Computed values

When the gas-phase reaction GaMe2(NHMe) → GaMe2 + NHMe is calculated with PBE0-D3(BJ), the Ga-N distance to the leaving ligand in the reactant is 1.818 Å, the total Wiberg-Mayer bond order to the leaving ligand is 1.03, the relaxed force constant of the bond that breaks is 358 N/m, the Bader charge on the leaving ligand in the reactant is -0.56 e and the electronic dissociation energy to unrelaxed fragments is 367 kJ/mol. When the gas-phase reaction GaBr3(py) → GaBr3 + pyridine (py: pyridine) is calculated with PBE0-D3(BJ), the Ga-N distance to the leaving ligand in the reactant is 2.043 Å, the total Wiberg-Mayer bond order to the leaving ligand is 0.47, the relaxed force constant of the bond that breaks is 131 N/m, the Bader charge on the leaving ligand in the reactant is 0.16 e and the electronic dissociation energy to unrelaxed fragments is 178 kJ/mol. When the gas-phase reaction Ga(hmds)3 → Ga(hmds)2 + hmds (hmds: bis(trimethylsilyl)amido) is calculated with PBE0-D3(BJ), the Ga-N distance to the leaving ligand in the reactant is 1.854 Å, the total Wiberg-Mayer bond order to the leaving ligand is 0.86, the relaxed force constant of the bond that breaks is 289 N/m, the Bader charge on the leaving ligand in the reactant is -0.57 e and the electronic dissociation energy to unrelaxed fragments is 428 kJ/mol. When the gas-phase reaction GaBr3(NHMe2) → GaBr3 + HNMe2 is calculated with PBE0-D3(BJ), the Ga-N distance to the leaving ligand in the reactant is 2.059 Å, the total Wiberg-Mayer bond order to the leaving ligand is 0.46, the relaxed force constant of the bond that breaks is 128 N/m, the Bader charge on the leaving ligand in the reactant is 0.16 e and the electronic dissociation energy to unrelaxed fragments is 191 kJ/mol. We ran PBE0-D3(BJ) on the gas-phase reaction GaMe(NMe2)2 → GaMe(NMe2) + NMe2 and found that its Ga-N distance to the leaving ligand in the reactant is 1.822 Å, its total Wiberg-Mayer bond order to the leaving ligand is 0.95, its relaxed force constant of the bond that breaks is 351 N/m, its Bader charge on the leaving ligand in the reactant is -0.56 e and its electronic dissociation energy to unrelaxed fragments is 315 kJ/mol. When the gas-phase reaction Ga(NH2)3 → Ga(NH2)2 + NH2 is calculated with PBE0-D3(BJ), the Ga-N distance to the leaving ligand in the reactant is 1.816 Å, the total Wiberg-Mayer bond order to the leaving ligand is 0.95, the relaxed force constant of the bond that breaks is 310 N/m, the Bader charge on the leaving ligand in the reactant is -0.56 e and the electronic dissociation energy to unrelaxed fragments is 383 kJ/mol. When the gas-phase reaction Ga(NEtMe) → Ga + NEtMe is calculated with PBE0-D3(BJ), the Ga-N distance to the leaving ligand in the reactant is 1.881 Å, the total Wiberg-Mayer bond order to the leaving ligand is 1.05, the relaxed force constant of the bond that breaks is 265 N/m, the Bader charge on the leaving ligand in the reactant is -0.57 e and the electronic dissociation energy to unrelaxed fragments is 305 kJ/mol. When the gas-phase reaction Ga(NHtBu)3 → Ga(NHtBu)2 + NHtBu is calculated with PBE0-D3(BJ), the Ga-N distance to the leaving ligand in the reactant is 1.822 Å, the total Wiberg-Mayer bond order to the leaving ligand is 0.95, the relaxed force constant of the bond that breaks is 316 N/m, the Bader charge on the leaving ligand in the reactant is -0.55 e and the electronic dissociation energy to unrelaxed fragments is 356 kJ/mol. When the gas-phase reaction Ga(NEt2)3 → Ga(NEt2)2 + NEt2 is calculated with PBE0-D3(BJ), the Ga-N distance to the leaving ligand in the reactant is 1.829 Å, the total Wiberg-Mayer bond order to the leaving ligand is 0.94, the relaxed force constant of the bond that breaks is 324 N/m, the Bader charge on the leaving ligand in the reactant is -0.56 e and the electronic dissociation energy to unrelaxed fragments is 326 kJ/mol.